Computed values

the reaction Rh(acac)(CO)2* → Rh(acac)(CO)* + CO* on Rh(111) precovered with 15.9 Zn per nm², 1.57 nm² cell, acac: acetylacetonate by rev-vdW-DF2 → transition-state Rh–C bond length for the bond being broken 2.73 angstrom, abs(ν$_{imag}$) at the TS, rigid slab 62 cm^-1, net Bader charge of the adsorbate at the transition state -0.70 e, ZPVE correction to the forward barrier height -0.06 eV